With r2SCAN, we obtain for the (010) face of MgZr₃PdPt₂Al₂ (space group Amm2, orthorhombic) (MgZrPd termination above Al) a work function of 4.0 eV.